{"compound": "Ca3GeN3(01-12) slab", "space_group": "R-3, No. 148", "system": "terminated by Ca over N", "method": "r2SCAN", "tensile surface stress τ averaged over in-plane directions [N/m]": 0.0}